Computed values

r²SCAN gives N substituting for P neighboring a Ga vacancy defect in zinc-blende GaP [#216] (ground-state configuration in each charge state) (remark: not checked against measurements) a relaxation volume for q = -2, E_F at the VBM of -24.2 Å3, a V_rel (q = -2, E_F = CBM) of -18.1 Å3, a lowest (most negative or least positive) strain derivative of the formation energy among defect orientations, (001) biaxial tension, charge state -2, Fermi level at the valence band maximum of 123 meV/%, a maximum dE_f/dε over defect orientations for biaxial tensile strain in the (001) plane, q = -2, E_F at the VBM of 167 meV/%, a lowest slope of formation energy vs. tensile strain among defect orientations, uniaxial stress along [110], charge -2, Fermi level at the valence band maximum of 35 meV/% and a maximum strain derivative of the defect formation energy over orientations, uniaxial tension along [110], charge state -2, Fermi level at the VBM of 129 meV/%.

HSE06 predicts that Al on Hf's site next to Ta on Hf's site in HfO2 [Pca21] (in its lowest form at each charge) (remark: not checked against measurements) has a relaxation volume of the defect with charge 0 of -6.2 Å3, a rate of change of formation energy with (001) in-plane biaxial tensile strain at charge 0 of 97 meV/% and a dE_f/dε (uniaxial stress ∥ [100], tensile ε > 0, q = 0) of -18 meV/%.

DD-r²SCAN predicts that Ge substituting for Al neighboring La substituting for Al in sapphire (Al2O3) (ground-state configuration in each charge state) (remark: not checked against measurements) has a relaxation volume for q = -1, E_F at the VBM of 28.7 Å3, a V_rel (q = -1, E_F = CBM) of 20.6 Å3, a dE_f/dε_∥ ((001) biaxial strain, tension positive, charge state -1, E_F = E_VBM) of -1157 meV/%, a lowest slope of formation energy vs. tensile strain among defect orientations, uniaxial stress along [100], charge -1, Fermi level at the valence band maximum of -431 meV/% and a maximum strain derivative of the defect formation energy over orientations, uniaxial tension along [100], charge state -1, Fermi level at the VBM of -371 meV/%.

HSE06 predicts that Ga on Mg's site next to Li on Mg's site in MgO [Fm-3m] (in its lowest form at each charge) (remark: not checked against measurements) has a relaxation volume of the defect with charge 0 of -2.0 Å3, a min. slope of formation energy vs. (001) biaxial tensile strain across orientational variants of the defect, charge 0 of 26 meV/%, an upper bound over defect orientations of the formation energy change per unit tensile biaxial strain in the (001) plane, defect charge 0 of 34 meV/%, a minimum ∂E_form/∂ε over orientations, uniaxial tension along [110] with lateral relaxation, charge state 0 of 12 meV/% and a dE_f/dε for uniaxial stress ∥ [110] (ε > 0 in tension, q = 0, max. over orientations) of 20 meV/%.